Computed values

PET-OMAD-S (machine-learned potential) predicts that SrCaNI in P6<sub>3</sub>mc has a formation energy per atom of -1.29 eV per atom.
PET-OMat-S (machine-learned potential) predicts that BaRhIrSn<sub>2</sub> in I-4m2 has a formation energy per atom of -0.49 eV per atom.
HSE06 predicts that LaNiZnGa in R3m has a formation energy per atom of -0.47 eV per atom.
PET-MAD-S 1.6 (machine-learned potential) predicts that MgCdGe<sub>2</sub>P<sub>4</sub> in I-4 has a formation energy per atom of -0.28 eV per atom.